Computed values

transition-state theory on rev-vdW-DF2//r2SCAN+rVV10 gives the reaction Mo(cht)(CO)3 → Mo(cht)(CO)2* + CO* (Mo(cht)(CO)3 = tricarbonyl(cycloheptatriene)molybdenum) at a full inhibitor layer of trimethoxy(propyl)silane (bound by Si(nPr)(OMe)3 → SiC5H13O2* + CH2O* + ½ H2; 2.0 per nm²) on bare W(110) slab (1.48 nm² supercell, gas pressure 10 Pa) (remark: not checked against measurements; from a constrained structure, not a true saddle; the inhibitors move aside, over an unknown barrier; the product can fall back, so it assumes a further step that takes 1 s; with estimated vibrations) a log10 of the net rate per site in s⁻¹ at 150 °C, ignoring competing reactions of -9.7, a log10 of the net rate per site in s⁻¹ at 250 °C, ignoring competing reactions of -10.0 and a log10 of the net rate per site in s⁻¹ at 350 °C, ignoring competing reactions of -11.3.

transition-state theory on optB88-vdW//r2SCAN+rVV10 gives the reaction Mo(cht)(CO)3 → Mo(cht)(CO)2* + CO (Mo(cht)(CO)3 = tricarbonyl(cycloheptatriene)molybdenum) at a full inhibitor layer of butanal (bound by butanal → C4H8O*; 0.9 per nm²) on amorphous Si3N4 with 4.3 NH2 and 4.3 NH per nm² (1.16 nm² cell, gas at 10 Pa) (remark: not checked against measurements; an unconfirmed saddle; its edge-sharing tetrahedra may be unusually reactive; one patch of a glass that a learned potential made; the slab has a lower form; with estimated vibrations) a log10 of the net rate per site in s⁻¹ at 150 °C, ignoring competing reactions of -5.7, a log10 of the net rate per site in s⁻¹ at 250 °C, ignoring competing reactions of -4.9 and a log10 of the net rate per site in s⁻¹ at 350 °C, ignoring competing reactions of -4.4.

transition-state theory on HSE06-D3(BJ)//r2SCAN+rVV10 predicts that the reaction O-H* + Ru(EtCp)2 → O-Ru(EtCp)* + EtCpH (Ru(EtCp)2 = bis(ethylcyclopentadienyl)ruthenium) at a full inhibitor layer of (diethylamino)trimethylsilane (bound by SiMe3(NEt2) + H* → SiC3H9* + C4H11N; 2.8 per nm²), less one molecule per cell, on a-SiO2 slab with 4.1 surface OH per nm² (1.45 nm² supercell, gas pressure 10 Pa) (remark: not checked against measurements; one patch of a glass that a learned potential made; the slab has a lower form; with estimated vibrations) has a log10 of the net rate per site in s⁻¹ at 150 °C, ignoring competing reactions of -25.1, a log10 of the net rate per site in s⁻¹ at 250 °C, ignoring competing reactions of -20.9 and a log10 of the net rate per site in s⁻¹ at 350 °C, ignoring competing reactions of -18.1.

transition-state theory on r2SCAN+rVV10 gives the reaction O-[C3H9Si]* + MoO2Cl2 → O-MoOCl2(O[C3H9Si])* at a full inhibitor layer of (dimethylamino)trimethylsilane (bound by SiMe3(NMe2) + H* → SiC3H9* + C2H7N; 2.7 per nm²), less one molecule per cell, on a-Al2O3 slab with 7.2 surface OH per nm² (1.11 nm² supercell, gas pressure 10 Pa) (remark: not checked against measurements; from a constrained structure, not a true saddle; one patch of a glass that a learned potential made; the product can fall back, so it assumes a further step that takes 1 s; the slab has a lower form; with estimated vibrations) a log10 of the net rate per site in s⁻¹ at 250 °C, ignoring competing reactions of -3.3, a log10 of the net rate per site in s⁻¹ at 400 °C, ignoring competing reactions of -3.4 and a log10 of the net rate per site in s⁻¹ at 550 °C, ignoring competing reactions of -5.2.

transition-state theory on r2SCAN+rVV10 gives the reaction Hf(OtBu)4 → C16H35HfO4* + H* (by C-H scission; Hf(OtBu)4 = tetrakis(tert-butoxo)hafnium) at a full inhibitor layer of bis(dimethylamino)dimethylsilane (bound by SiMe2(NMe2)2 → SiC6H17N2* + ½ H2; 1.9 per nm²) on bare Ru(0001) slab (1.57 nm² supercell, gas pressure 10 Pa) (remark: not checked against measurements; assumes that the H is carried off; the inhibitors move aside, over an unknown barrier; with estimated vibrations) a log10 of the net rate per site in s⁻¹ at 150 °C, ignoring competing reactions of -16.9, a log10 of the net rate per site in s⁻¹ at 250 °C, ignoring competing reactions of -14.8 and a log10 of the net rate per site in s⁻¹ at 350 °C, ignoring competing reactions of -13.3.

transition-state theory on optB88-vdW//r2SCAN+rVV10 predicts that the reaction O-H* + Hf(NMe2)4 → O-Hf(NMe2)3* + HNMe2 (Hf(NMe2)4 = tetrakis(dimethylamido)hafnium) at a full inhibitor layer of trimethoxy(propyl)silane (bound by Si(nPr)(OMe)3 + H* → SiC5H13O2* + CH4O; 2.5 per nm²) on amorphous HfO2 with 6.7 OH per nm² (1.19 nm² cell, gas at 10 Pa) (remark: not checked against measurements; an unconfirmed saddle; one patch of a glass that a learned potential made; with estimated vibrations) has a log10 of the net rate per site in s⁻¹ at 150 °C, ignoring competing reactions of -26.3, a log10 of the net rate per site in s⁻¹ at 250 °C, ignoring competing reactions of -22.3 and a log10 of the net rate per site in s⁻¹ at 350 °C, ignoring competing reactions of -19.5.